DFT results

At the r2SCAN+rVV10 level, Pca2₁ HfO2 with 6.25% Y on cation sites, compensated by vacancies on 1.56% of O sites ((111) film, +3% biaxial strain, Hf30Y2O63 SQS cell, homogeneous polarization switching via Pbcm with O crossing the cation planes) shows a VTS per cation of 34.05 Å³ and a calculated band gap (at the transition state) of 3.93 eV.
According to r2SCAN+rVV10, europium-doped Hf0.5Zr0.5O2, antipolar orthorhombic phase (Pbca), 18.8% of cation sites doped, 4.69% of oxygen sites vacant as compensation (fully relaxed Hf13Zr13Eu6O61 supercell, one special quasi-random structure) (remark: the antipolar phase is strongly distorted; a more distorted form of the stress-free antipolar phase is lower) has an average volume per cation of 34.59 Å³.